otherwise clean Ge(001)-(2×1) surface, reaction GeCl3* → GeCl2* + Cl* (decomposition of an adsorbed fragment; the group's Cl moves to a surface Ge atom that is two bonds from its site, and its Ge atom bonds to a surface Ge atom that is bonded to its site) at neighbouring atoms of two dimers in one row (Ge-GeCl3 and Ge-Cl), surface cell area 2.56 nm² / HSE06-D3(BJ)//r2SCAN+rVV10 (remark: not checked against measurements; other bonds change too; the surface rearranged as it relaxed) / reaction energy 0.21 eV
bond scission in SiH₃CH₃* to give CH₃* and SiH₃* on Si-terminated Mo₃Si(110) with a pre-existing Br adlayer of 7.4 atoms per nm², 1.35 nm² surface supercell / rev-vdW-DF2 (remark: not checked against measurements; the layer rearranges into a higher form than its reference, and a lower one may exist; an adsorbed state may be short-lived) / surface reaction energy ΔE, each adsorbate in its own cell 1.17 eV
the reaction HfBr4* + SiCl3* → HfBr3* + SiBrCl3* on Si-terminated HfSi(210) (axes b < c < a) / RPBE//rev-vdW-DF2 (remark: this method puts whole depositions too far uphill) / surface reaction energy ΔE, each adsorbate in its own cell 1.68 eV
β-Si₃N₄(0001) slab with 6.0 NH₂ and 6.0 NH surface sites per nm², reaction N-H* + N-Si(NH2)3* → (N)2Si(NH2)2* + NH3 (condensation; following N-H* + SiCl4 → N-SiCl3* + HCl and then N-SiCl3* + NH3 → N-SiCl2(NH2)* + HCl and then N-SiCl2(NH2)* + NH3 → N-SiCl(NH2)2* + HCl and then N-SiCl(NH2)2* + NH3 → N-Si(NH2)3* + HCl; the grafted Si is bonded to one NH of the surface), 1.50 nm² surface cell / r2SCAN+rVV10 (remark: not checked against measurements) / ΔE_rxn (to separated products) 0.57 eV
Ru(C₆H₆)(chd)* → Ru(cyclo[CCHCHCHCHCH])(chd)* + H* on Ru(0001) with 7.5 CO/nm² preadsorbed, 1.59 nm² cell, chd: 1,3-cyclohexadiene / optB88-vdW//rev-vdW-DF2 (remark: this method puts whole depositions too far uphill; an adsorbate's ring lies on the surface, and has nearly left its metal) / surface reaction energy ΔE, each adsorbate in its own cell -1.52 eV
the reaction AlH2Cl* → AlHCl* + H* on Al-terminated D023-ZrAl3(110) / optB88-vdW//rev-vdW-DF2 (remark: this method puts whole depositions too far uphill) / surface reaction energy ΔE, each adsorbate in its own cell 0.22 eV
the reaction COH* → OH* + C* on Si-terminated ZrSi2(021) (axes c < a < b) / rev-vdW-DF2 (remark: not checked against measurements) / surface reaction energy ΔE, each adsorbate in its own cell -2.03 eV
BPSG with an atomic ratio B:P:Si = 3:2:14 (modeled as Si₂₈B₆P₄O₇₅), reaction B-O + H2S → B-SH + H-O of one molecule with one B-O bond, at a single typical bond 1.36 Å long, where the attacked boron has 3 B–O bonds and the leaving oxygen has 1 O–B and 1 O–Si bonds 137° apart / r2SCAN+rVV10 (remark: this method missed its lab check on reaction energies; the glass is a bond-switching model; the attacked bond doesn't fully break) / E(product) − E(empty glass) − E(free molecule) 0.90 eV